DFT results

| formula | space group | case | method | remark | result |
|---|---|---|---|---|---|
| beta-gallium oxide | - | complex formed by Ti on the Ga site and Li on the Ga site (Ti_Ga–Li_Ga), charge +2, spin 3/2, on the Ga site with 4 O at a mean 1.84 Å and the Ga site with 6 O at a mean 2.00 Å, about Cs symmetry, nucleus: O with 3 Ga at 1.86 to 1.99 Å, 4.9 Å from the atom with the most spin, mean of 2 alike | PBEsol on HSE06 geometries | the ground state is unsure | isotropic hyperfine parameter a for ¹⁷O -9.77 MHz; uniaxial hyperfine constant b of the oxygen-17 nucleus (A∥ = a + 2b) -11.1 MHz; C_Q(¹⁷O) 2.06 MHz; N↑ − N↓ in the atom's Voronoi cell 0.205 electrons |
| o-hafnium oxide | Pca21, #29 | complex formed by an interstitial H atom and Mg on the Hf site (H_i–Mg_Hf), charge 0, spin 1/2, about C1 symmetry, nucleus: O with 1 Mg at 2.10 Å and 2 Hf at 2.24 to 2.27 Å, with the most spin | DD-PBE0 on HSE06 geometries | this charge is never the stable one; the electron may be partly the host's own | isotropic hyperfine parameter a for ¹⁷O -44.4 MHz; uniaxial hyperfine constant b of the oxygen-17 nucleus (A∥ = a + 2b) -124 MHz; C_Q(¹⁷O) -14.1 MHz; N↑ − N↓ in the atom's Voronoi cell 0.831 electrons |
| HfSiO4 | I41/amd | Sc on Hf's site, charge 0, spin 1/2, about C1 symmetry, nucleus: O with 1 Si at 1.61 Å and 2 Hf at 2.12 to 2.26 Å, 2.63 Å from the atom with the most spin | r2SCAN on HSE06 geometries | a lower, rearranged state exists; in a test radical the isotropic part was over 25% off the all-electron value | isotropic hyperfine parameter a for ¹⁷O -5.02 MHz; uniaxial hyperfine constant b of the oxygen-17 nucleus (A∥ = a + 2b) -9.39 MHz |
| magnesium oxide | - | complex formed by N on the O site and F on the O site (N_O–F_O), charge +1, spin 1/2, about C2 symmetry, nucleus: O with 6 Mg at 2.09 to 2.12 Å, 2.97 Å from the atom with the most spin, mean of 2 alike | DD-PBE0 on HSE06 geometries | - | isotropic hyperfine parameter a for ¹⁷O -7.01 MHz; uniaxial hyperfine constant b of the oxygen-17 nucleus (A∥ = a + 2b) -4.36 MHz; C_Q(¹⁷O) -0.36 MHz; N↑ − N↓ in the atom's Voronoi cell 0.023 electrons |